First-principles data

With r²SCAN+rVV10, we obtain for polar orthorhombic (Pca21) HfO2 with Mg on 3.12% of the cation sites, compensating vacancies on 1.56% of the O sites and uncompensated vacancies on 3.12% of the O sites (stress-free, one quasi-random Hf31MgO61 cell) a mean BEC of Mg of 2.39 e, a mean BEC of Hf of 5.08 e and a mean BEC of O of -2.62 e.